First-principles data

Within rev-vdW-DF2, iodine substituting for a single nickel atom 4.4 Å beneath the nickel-terminated (100) surface of delta-Ni2Si (axes b < a < c) (remark: this method missed its lab check on pure metals; the clean slab may be magnetic; metastable, as a structure with a displaced host atom lies over 1 eV lower) is found to have a substitution energy with I referenced to HI(g) − ½ H2(g) and Ni to ferromagnetic bulk Ni of 5.64 eV. As substituting for one Ru atom in the first layer of the Ru(10-10) surface was studied in RPBE on rescaled rev-vdW-DF2 geometries (remark: the same calculation in rev-vdW-DF2 missed its lab check on pure metals), where its formation energy of substitutional As at the Ru site relative to AsH3(g) − 3/2 H2(g) and Ru(s) equals -2.05 eV and its segregation energy E_seg with respect to the same type of site at a depth of 4.6 Å (negative if this site is favoured) equals -2.57 eV. Within r²SCAN+rVV10 on rescaled rev-vdW-DF2 geometries, a single I-for-Ni substitution 3.8 Å under the terminating Si plane of NiSi2(111) (I relaxes off the site) (remark: the same calculation in rev-vdW-DF2 missed its lab check on pure metals; a host atom moved far off its site; metastable, as a structure with a displaced host atom lies lower) is found to have a substitution energy with I referenced to HI(g) − ½ H2(g) and Ni to ferromagnetic bulk Ni of 7.37 eV. Within RPBE on rescaled rev-vdW-DF2 geometries, Br substituting for one Si atom in the top layer of the Ni/Si-terminated NiSi(010) surface (axes b < a < c, Br relaxes off the site) (remark: the same calculation in rev-vdW-DF2 missed its lab check on pure metals) is found to have a substitution energy ΔE_sub (Br source: HBr gas minus 0.5 H2, Si sink: solid Si) of -0.55 eV and a segregation energy E_seg with respect to the same type of site at a depth of 5.0 Å (negative if this site is favoured) of -4.29 eV. Within RPBE on rescaled rev-vdW-DF2 geometries, the W_Ti defect 5.1 Å beneath the Si/Ti-terminated (0001) surface of Ti5Si3 (remark: the same calculation in rev-vdW-DF2 missed its lab check on pure metals) is found to have an E_sub (W replacing Ti, solid W and Ti as references) of 1.02 eV. Within rev-vdW-DF2, Ni in place of one Si atom 2.5 Å below the Si-terminated tetragonal MoSi2(112) surface (remark: this method missed its lab check on pure metals) is found to have a substitution energy relative to bulk Si and ferromagnetic bulk Ni of 1.16 eV and a segregation energy E_seg with respect to the same type of site at a depth of 4.4 Å (negative if this site is favoured) of -0.55 eV. Within r²SCAN+rVV10 on rescaled rev-vdW-DF2 geometries, Ti_Si in TiSi2(111) (C54 phase, Si termination, depth 0.6 Å) (axes a < b < c) (remark: the same calculation in rev-vdW-DF2 missed its lab check on pure metals; the clean surface is partly reconstructed) is found to have an E_sub (Ti replacing Si, solid Ti and Si as references) of 1.37 eV and a segregation energy E_seg with respect to the same type of site at a depth of 4.4 Å (negative if this site is favoured) of 0.62 eV. Within BEEF-vdW on rescaled rev-vdW-DF2 geometries, Al in place of one Nb atom 3.3 Å below the Si-terminated NbSi2(10-12) surface (remark: the same calculation in rev-vdW-DF2 missed its lab check on pure metals) is found to have an E_sub (Al replacing Nb, solid Al and Nb as references) of 2.65 eV and a segregation energy E_seg with respect to the same type of site at a depth of 4.1 Å (negative if this site is favoured) of -0.44 eV.